Calculated properties

- P-doped amorphous SiO2 (PSG) with eight Si atoms for every P atom (simulation cell Si₃₂P₄O₇₄), reaction P=O + HCl → P(Cl)-OH of one molecule with one P=O bond, at one 1.45 Å bond picked as typical, with the attacked P bonded to O at 1.45, O at 1.55, O at 1.55 and O at 1.59 Å, and the double bond's O to 1 P, in the product: r2SCAN+rVV10 (remark: the glass is a bond-switching model) net Bader charge of the phosphorus atom under attack 3.62 e, Bader atomic charge of O in the double bond -1.42 e, Bader charge on the Cl atom of the molecule -0.58 e, AIM charge on the hydrogen atom being transferred 0.67 e
- amorphous In-Ga-Zn oxide (In:Ga:Zn = 1:1:2), H atom (neighbours Ga at 1.90 Å (which has 4 O), Zn at 2.02 Å (4 O), In at 2.05 Å (3 O); nearest O at 2.50 and 2.64 Å) at an O vacancy holding one H (charge 0; as H on metal; the missing O was bonded to 1 In, 1 Ga and 2 Zn; nearest metals In at 1.6 Å, Zn at 2.3 Å, Zn at 2.4 Å, Ga at 2.4 Å and Ga at 3.5 Å): LAK on r2SCAN geometries (remark: a learned potential made the glass; this form is never the stable one in HSE06) integrated s spin density within the atom's PAW sphere 0.050 electrons
- O_i in the interfacial region of SiO₂ on Si(110), 1.2 Å deep in the Si from interface 2, bonds to 2 Si at charge 0 vs. 2 Si at charge -2: TASK (remark: one site in one model; one charge is only metastable; its rebonding leaves an atom further out short of a bond; the same calculation in HSE06 missed its lab check) Fermi energy relative to the Si VBM at which charge states 0 and -2 are equally stable 2.43 eV
- AlN (aluminum nitride), gallium-on-aluminum substitution next to an aluminum vacancy, total magnetic moment 2 μB for q = +1 and 3 μB for q = 0: DFT-HSE06 (remark: may be a broken-symmetry spin state; such values missed their lab check) ΔE_rel at q = +1, initial geometry q = 0 0.45 eV, mean number of phonons emitted (Huang–Rhys factor) on relaxing in charge state +1 from the charge 0 geometry 6.8, effective phonon energy at charge +1, +1/0 configuration coordinate 49 meV, ΔE_rel at q = 0, initial geometry q = +1 0.44 eV, mean number of phonons emitted (Huang–Rhys factor) on relaxing in charge state 0 from the charge +1 geometry 6.8, effective phonon energy at charge 0, +1/0 configuration coordinate 49 meV
- fluorinated bixbyite In2O3(111), with 10.1 F per nm², etch step *InF3 + HF(g) → *InF3-F + H (on 1 O) (HF splitting its H-F bond), at a site with one In that starts bonded to O at 2.09, O at 2.17, O at 2.29, F at 2.11, F at 2.16 and F at 2.24 Å, 1.78 nm² cell: transition-state theory on HSE06-D3(BJ)//r2SCAN+rVV10 (remark: not checked against measurements; a barrierless path may exist; a higher saddle may lie on the way; a lower path may exist; a surface atom is also pulled from its site; the surface has many forms, and lower ones may exist) log10(r/s⁻¹) for barrier crossing per vacant site from the gas at 1 Torr and 250 °C -2.7, log10(r/s⁻¹) for barrier crossing per vacant site from the gas at 1 Torr and 600 °C -0.6, log₁₀[k(25 °C)/s⁻¹] for reaction from the adsorbed complex -9.2, log₁₀[k(250 °C)/s⁻¹] for reaction from the adsorbed complex 0.4, log₁₀[k(600 °C)/s⁻¹] for reaction from the adsorbed complex 5.6
- reaction Ir(hfac)(CO)2* → Ir(CO)2* + hfac* on Ir(211) precovered with 5.5 CH3 per nm², 1.82 nm² cell, hfac: hexafluoroacetylacetonate: harmonic transition-state theory on RPBE//rev-vdW-DF2 (remark: may be too fast, as any rise to the separated fragments isn't counted) log10 of the reactive sticking coefficient at 300 °C, neglecting site blocking by the layer -16.6
- dried a-SiO₂ with strained, exposed Si atoms and 1.4 free OH groups per nm², C atom (bonded to H, 2 C and Mg; C-C 1.42 Å, C-Mg 2.33 Å; one of 5 alike) of intact adsorbed MgCp2, coverage = 0.69/nm2: HSE06 ΔSCF on r2SCAN+rVV10 geometries (remark: its lab check passed, but had no case like this; one small patch, and a learned potential made the glass; the surface is metastable, as it has a lower form; partly dissociated, with a bond stretched by over 18%; at best metastable, as a reacted form is lower) C 1s core ionization energy (relative to the vacuum level of the surface with no adsorbate, calibrated using one experimental peak) 290.35 eV
- cluster of 4 Zn atoms on the clean Ta termination of θ-TaN(0001), no reaction with the surface: RPBE (remark: the same calculation in r2SCAN+rVV10 missed its lab check; a larger cell may hold a lower, longer shape; the heaped form may be barely stable, or a saddle) relative energy of the upright or heaped isomer with respect to the flat-lying isomer 0.92 eV
- gaseous TiCl3(acac), name: (acetylacetonato)trichlorotitanium: binary-encounter-Bethe (BEB) theory on G0W0 levels//ωB97X-D3(BJ) (remark: not checked against measurements) peak value of the total electron ionisation cross-section Q_ion 29.2 Å², electron kinetic energy at the ionisation cross-section peak (E_peak) 75 eV
- surface obtained from bare a-Al₂O₃ by exchanging 5.4 O per nm² for 2 F apiece, 1.11 nm² surface cell: r2SCAN+rVV10 (remark: a rebuilt layer, which a real surface needn't reach; from a provisional projection; one patch of a glass that a learned potential made; the slab may be too thin) ICOHP before modification, averaged over the intact back bonds between O and lifted surface Al bound to 2 added F -6.30 eV, mean ICOHP of unbroken Al–O backbonds after surface modification (lifted surface Al bound to 2 added F) -5.65 eV
- MFM capacitor at V = 0 (film: Pca21 Hf₀.₅Zr₀.₅O₂ (001), both electrodes: Nb (110)), 8 cation planes thick, ordered alloy, bcc Nb strained to fit the film, abrupt single-domain model, polarization counted from cubic fluorite, polarized from bottom to top, with one O moved from the film's outermost layer into the electrode at the top interface, one per 79 Å², neutral cell: RPBE on r2SCAN+rVV10 geometries (remark: the same calculation in r2SCAN+rVV10 missed its lab check) ΔE for O transfer (film → electrode) 0.93 eV
- gaseous GaBr3(C2H4), name: tribromo(ethylene)gallium: G0W0@ωB97X-D3(BJ)//ωB97X-D3(BJ) (remark: not checked against measurements) ionisation energy of occupied level 8, counted from the highest, degenerate levels grouped 16.3 eV, ionisation energy of occupied level 9, counted from the highest, degenerate levels grouped 17.8 eV, ionisation energy of occupied level 10, counted from the highest, degenerate levels grouped 21.0 eV, ionisation energy of occupied level 11, counted from the highest, degenerate levels grouped 23.7 eV, ionisation energy of occupied level 12, counted from the highest, degenerate levels grouped 24.2 eV, ionisation energy of occupied level 13, counted from the highest, degenerate levels grouped 26.1 eV
- CCHC(CC)CC adsorbed on Al/Ru-terminated RuAl(110): RPBE//rev-vdW-DF2 (remark: the same calculation in rev-vdW-DF2 missed its lab check) energy of formation from CH₄(g) and H₂(g) 12.12 eV
- InGaZnO₄ (IGZO) in P2/m, aluminum-on-gallium substitution next to an oxygen self-interstitial, no cation disorder, net spin moment per supercell 0 μB in charge state +2 and 1 μB in charge state +1: DD-r2SCAN (remark: one vibration describes it poorly; the carrier changes its orbital on the way; such barriers missed their lab check, and real ones can be far lower) classical electron capture barrier at charge +2 from the configuration coordinate diagram 0.26 eV, Eb,p (classical, CC diagram, q = +1 before capture) 1.05 eV
- GaN (gallium nitride), calcium-on-gallium substitution next to a nitrogen vacancy, charge +1, spin 1/2, about Cs symmetry, nucleus: Ga with 3 N at 1.88 to 1.89 Å, 3.61 Å from the atom with the most spin: r2SCAN on HSE06 geometries ⁶⁹Ga quadrupole coupling constant 87.2 MHz, local spin population from Voronoi analysis 0.119 electrons
- amorphous indium gallium zinc oxide with an atomic ratio of In:Ga:Zn = 3:2:1, O atom (bonded to 1 In and 2 Ga; 3.23 Å from the defect) at an O vacancy with one H 2.8 Å away (charge -1; as H on metal; the missing O was bonded to 4 In; the metals nearest to the vacant site are In at 1.7 Å, In at 2.0 Å, In at 2.2 Å, In at 2.4 Å and Ga at 3.4 Å): DFT-r2SCAN (remark: not checked against measurements; a learned potential made the glass; it may ionize in a larger cell; metals trap two of the electrons, and in HSE06 such forms are almost never as stable as charge +1; without the cell's charged background, about 0.2 eV higher per unit of positive charge; with the core hole its sign may differ) O 1s BE shift (initial state only) vs. mean O BE of the defect-free film 0.21 eV, O 1s binding energy shift without final-state effects, relative to the same atom in the absence of the defect -0.29 eV
- 4H-silicon carbide in P6₃mc, germanium-on-silicon substitution next to a magnesium-on-silicon substitution, on a hexagonal Si lattice site and a quasi-cubic Si lattice site, respectively, total spin moment 1 μB in the -1 charge state and 0 μB in the -2 charge state: HISS (remark: the pair isn't bound at some charges; such values missed their lab check) vertical photoluminescence energy for electron capture at charge -1 1.70 eV, vertical electron photoionization energy of the defect in charge state -2 2.63 eV, vertical transition energy for radiative hole capture, initial charge state -2 1.05 eV, vertical optical ionization energy, hole to the valence band, initial charge state -1 1.98 eV
- clean Pt(111) surface, C atom (bonded to 2 H and C, and to Pt of the surface; one of 2 alike) of intact adsorbed C2H4, coverage = 0.94/nm2: RPBE ΔSCF on r2SCAN+rVV10 geometries (remark: not checked against measurements) EB(C 1s) + Φ(adsorbate-free surface) − EB(C 1s, C bonded to 2 H and C in C₂H₄ gas) -1.90 eV
- O vacancy with added F near the Al₂O₃/In-terminated InP(001) interface, 0.1 Å into the amorphous Al2O3 from interface 1, the upper cation-terminated (001) face of InP against Al2O3: DFT-HSE06 (remark: one site in one model; one charge is only metastable; includes a wider rearrangement of the stack; this method missed its lab check) trap energy ET − EV for the +1/0 transition, with respect to the InP valence band 1.69 eV, trap energy ET − EV for the 0/-1 transition, with respect to the InP valence band 1.80 eV
- gas-phase ion-pair formation e⁻ + LaH(OEt)2 → La(OEt)2⁺ + H⁻ + e⁻: CCSD(T)//ωB97X-D3(BJ) (remark: not checked against measurements) thermodynamic energy threshold E_thr at 0 K 6.78 eV
- hexagonal La2O3 in P-3m1, Hf on La's site next to Sr on La's site, charge +1, spin 1/2, about C1 symmetry, nucleus: Hf with 5 O at 2.01 to 2.12 Å, part of the defect, 3.1 Å from the atom with the most spin: PBEsol on HSE06 geometries (remark: a lower, rearranged state exists) local spin population from Voronoi analysis -0.007 electrons
- amorphous Ga-Zn oxide (Ga:Zn = 1:1), Ga atom (bonded to 5 O; 3.37 Å from the defect) at interstitial H (charge +1; as a hydroxyl; nearest metals Zn at 2.5 Å, Ga at 2.5 Å, Zn at 2.5 Å, Zn at 2.6 Å and Ga at 2.8 Å): DFT-r2SCAN (remark: not checked against measurements; a learned potential made the glass; includes a lasting rearrangement of the glass; without the cell's charged background, about 0.2 eV higher per unit of positive charge; with the core hole its sign may differ) Ga 1s BE shift (initial state only) vs. mean Ga BE of the defect-free film 0.05 eV, Ga 1s binding energy shift without final-state effects, relative to the same atom in the absence of the defect 0.03 eV
- InP (indium phosphide), gallium-on-phosphorus substitution, charge -1, spin 1/2, about C1 symmetry, nucleus: In with 1 Ga at 2.55 Å and 3 P at 2.57 to 2.62 Å, 2.55 Å from the atom with the most spin: r2SCAN on HSE06 geometries (remark: the isotropic part lacks core polarization; in a test radical the isotropic part was over 25% off the all-electron value) ¹¹⁵In isotropic hyperfine constant 223 MHz, b(¹¹⁵In) (A∥ = a + 2b) 25.1 MHz
- interfacial diffusion of Ge at the Cu(111)/TaN(0001) coincidence interface with Ta-terminated WC-type TaN, periodic interface cell with 4:3 surface cells, 30° between the lattices, TaN strain -0.6% × -0.6%: DFT-PBEsol (remark: the same calculation in r2SCAN missed its lab check; an idealized interface) migration barrier of the Ge_Cu–V_Cu complex in the [1̄01] direction 0.62 eV, migration barrier of the Ge_Cu–V_Cu complex in the [12̄1] direction 0.62 eV